Simulation summary

[r²SCAN] amorphous InGaZnO4 quenched at 3 K/ps, O atom (bonded to 1 In, 1 Ga and 1 Zn; 3.89 Å from the defect) at an O vacancy holding one H (charge +1; as H on metal; the missing O was bonded to 1 In, 1 Ga and 2 Zn; nearest metals Zn at 1.8 Å, In at 2.2 Å, Zn at 2.3 Å, Zn at 3.0 Å and Ga at 3.1 Å) (remark: such values missed their lab check; a learned potential made the glass): quadrupole coupling C_Q of ¹⁷O = 5.03 MHz, field-gradient asymmetry η = 0.65